First-principles data

ZnPt3O6 (space group Cmmm)
functional: HSE06 hybrid DFT
theoretical E_gap: 1.22 eV

monoclinic Cu2CdSiSe2S2 (space group C2)
functional: derived from AMSET without the carriers' screening of phonons (r2SCAN's bands fitted to HSE06's, with spin-orbit coupling), and from the phonons' Boltzmann equation (r2SCAN)
figure of merit zT at 600 K and optimal hole doping, with κl scaled from its 300 K value: 0.512

γ-MoC (space group P-6m2), (10-11) surface
functional: r2SCAN meta-GGA
surface energy σ: 3.52 J m-2

rhombohedral Zr2Nb2C3N (space group R-3m)
functional: r2SCAN meta-GGA
ρ: 7.31 g/cm^3
energy relative to the most stable decomposition products: 6 meV per atom
cohesive energy: 7.57 eV per atom
N(EF): 0.31 per eV per atom

tetragonal AgZn2InTe4 (space group I-42m)
functional: r2SCAN meta-GGA
theoretical Kane energy at the minimum direct band gap: 7.53 eV

Sc10In3Te3 (space group P-62m)
functional: r2SCAN meta-GGA
bulk elastic modulus: 73 GPa

YMg2Pd5 (space group I4/mmm), (100) surface
functional: r2SCAN meta-GGA
workfunction: 3.89 eV

tetragonal NbV2S (space group I-42m), double counting: fixed, bands: r2scan, kelvin: 600
functional: r2SCAN+DMFT at 600 K with a fixed double counting
remark: with mostly assumed scattering
paramagnetic DMFT electronic thermal conductivity at 600 K: 12.5 W/m·K